CoAl in Pm-3m, compression ∥ [100], all other σ_ij = 0 by DFT-r2SCAN (remark: run without spin, though a magnetic state lies lower at the highest stress; past the first instability in r2SCAN) -> true compressive stress (at 20% compressive strain) 116.5 GPa, true compressive stress (at 22% compressive strain) 125.4 GPa, true compressive stress (at 24% compressive strain) 140.0 GPa, true compressive stress (at 26% compressive strain) 158.2 GPa, true compressive stress (at 28% compressive strain) 177.8 GPa, true compressive stress (at 30% compressive strain) 206.0 GPa
Al3Sc in Pm-3m, L12 phase, uniaxially compressed along [110] with the remaining stresses relaxed to zero by DFT-r2SCAN (remark: past the first instability in r2SCAN) -> true compressive stress (at 18% compressive strain) 78.7 GPa, true compressive stress (at 20% compressive strain) 94.9 GPa, true compressive stress (at 22% compressive strain) 112.6 GPa, true compressive stress (at 24% compressive strain) 133.5 GPa, true compressive stress (at 26% compressive strain) 158.2 GPa, true compressive stress (at 28% compressive strain) 184.1 GPa
ZrN in Fm-3m, compression ∥ [110], all other σ_ij = 0 by DFT-r2SCAN -> true compressive stress (at 0.8% compressive strain) 2.88 GPa, true compressive stress (at 2% compressive strain) 7.37 GPa, true compressive stress (at 4% compressive strain) 15.5 GPa, true compressive stress (at 6% compressive strain) 24.9 GPa, true compressive stress (at 8% compressive strain) 35.2 GPa, true compressive stress (at 10% compressive strain) 45.9 GPa
PtAl2 in Fm-3m, CaF2-type, [100] compression, all other stresses relaxed to zero by DFT-r2SCAN (remark: past the first instability in r2SCAN) -> true compressive stress (at 12% compressive strain) 19.7 GPa, true compressive stress (at 14% compressive strain) 25.2 GPa, true compressive stress (at 16% compressive strain) 31.0 GPa, true compressive stress (at 18% compressive strain) 37.3 GPa, true compressive stress (at 20% compressive strain) 44.7 GPa, true compressive stress (at 22% compressive strain) 54.0 GPa